PtNiCa2O6 [P2_1/c, No. 14]
functional: r²SCAN+U
remark: without LO-TO splitting
highest-frequency Γ mode without LO–TO splitting: 608 1/cm